First-principles data

film of cubic ScAl<sub>3</sub>(100) on hexagonal Co(10-10) by r2SCAN+rVV10 → separation work 3.66 J m⁻², minimum atom–atom distance between film and substrate 2.28 Å, contact potential difference V<sub>CPD</sub> -0.46 eV
P-3m1 Sb2Te(0001) on C2/c Nb2O5(100) by r2SCAN+rVV10 (remark: this method failed a lab check: work of separation) → separation work 0.33 J m⁻²
R-3m Y2C(10-14) on Pmc21 AlInN2(110) [wurtzite (10-10)] by r2SCAN+rVV10 with HSE06 band edges (remark: this method failed a lab check: a barrier's change between two metals on one substrate) → Schottky barrier to the conduction band -0.01 eV, Schottky barrier to the valence band 2.52 eV
TiN(001)/ZrC(110) by r2SCAN+rVV10 → interlayer distance at the interface 2.06 Å